G0W0 with spin-orbit coupling gives BeZnSe2 in No. 122 a computed band-gap energy of 4.02 eV.
DFT-HSE06 predicts that Cu3Cd6In3Sn2S14 in P1 has a computed band-gap energy of 1.68 eV.
r2SCANh predicts that ordered Bi2Zr0.75Ti1.25O7 in No. 1 has a computed band-gap energy of 3.82 eV.
DD-r2SCANH with spin-orbit coupling predicts that AgThNaAs2 in No. 164 has a computed band-gap energy of 1.54 eV.